First-principles data

With PET-OMAD-S (machine-learned potential), we obtain for Cu2HgSnS4 (I-42m) (-4.5% uniaxial strain along [100]) a total energy per atom referenced to zero strain of 4.280 meV/atom and a σ (uniaxial, tension positive) of -1.391 GPa. With vdW-DF3-opt1, we obtain for SnS (Imm2, orthorhombic) ([001] axis strained by +2%, remaining dimensions unchanged) a total energy per atom referenced to zero strain of 2.779 meV/atom and a σ (uniaxial, tension positive) of 1.909 GPa. Calculations on C3Si7 (Cm, monoclinic) (under biaxial strain of +0.8% in the (001) plane) with MEAM (force field) yield a total energy per atom referenced to zero strain of 1.414 meV/atom and an avg. in-plane stress (+ = tension) of 1.987 GPa. Calculations on CSi7 (P-4m2, tetragonal) (under uniaxial strain of -3% in the [110] direction) with MACE-MPA-0 (machine-learned potential) yield a total energy per atom referenced to zero strain of 3.136 meV/atom and a σ (uniaxial, tension positive) of -1.840 GPa. Calculations on Ta3W3Mo2 (Immm, orthorhombic) ([001] axis strained by +2.4%, remaining dimensions unchanged) with EAM (force field) yield a total energy per atom referenced to zero strain of 11.35 meV/atom and a σ (uniaxial, tension positive) of 8.985 GPa. Calculations on CdZrN2 (I4_1/amd, tetragonal) (under uniaxial strain of +0.5% in the [001] direction) with PBEsol yield a total energy per atom referenced to zero strain of 0.057 meV/atom and a σ (uniaxial, tension positive) of 0.560 GPa. Calculations on Ga2Al4AsBi5 (P3m1) (+1% biaxial strain in the (11-20) plane) with MACE-MPA-0 (machine-learned potential) yield a total energy per atom referenced to zero strain of 1.434 meV/atom and an avg. in-plane stress (+ = tension) of 0.727 GPa. With EAM (force field), we obtain for Fe3Co4Pd (Pm, monoclinic) (under biaxial strain of +1.5% in the (001) plane) a total energy per atom referenced to zero strain of 2.158 meV/atom and an avg. in-plane stress (+ = tension) of 2.008 GPa. With PET-MAD-S 1.6 (machine-learned potential), we obtain for Cs2NaScCl6 double perovskite (Fm-3m, cubic) (under biaxial strain of +2% in the (001) plane) a total energy per atom referenced to zero strain of 3.296 meV/atom and an avg. in-plane stress (+ = tension) of 0.854 GPa. With SevenNet-0 (machine-learned potential), we obtain for P3-type NaVS2 (under uniaxial strain of +1% in the [11-20] direction) (remark: not the ground state) a total energy per atom referenced to zero strain of 0.278 meV/atom and a σ (uniaxial, tension positive) of 0.491 GPa. Calculations on PF3 (Ama2, orthorhombic) ((100) in-plane biaxial strain of +1.5%, no out-of-plane cell relaxation) with r2SCAN+D3(BJ) yield a total energy per atom referenced to zero strain of -0.625 meV/atom and an avg. in-plane stress (+ = tension) of 0.323 GPa. With HISS, we obtain for TaAs (I4_1md, tetragonal) (under uniaxial strain of -1% in the [100] direction) a total energy per atom referenced to zero strain of 1.415 meV/atom and a σ (uniaxial, tension positive) of -2.650 GPa.